Simulation summary

At the DFT-PBEsol level, intermetallic Ag2Cu3Al3 in C2/m, monoclinic (at 4 GPa) shows an average volume per atom of 13.7 Å³ per atom.